RPBE//rev-vdW-DF2 predicts that conversion of the ring species cyclo[CH₂CH₂CH₂CH₂CH₂CH₂CHCH]* to cyclo[CH₂CH₂CH₂CHCH₂CH₂CHCH]* with release of H* onto Rh(111) (remark: not checked against measurements) has a reaction energy for separately adsorbed reactants and products of 1.04 eV.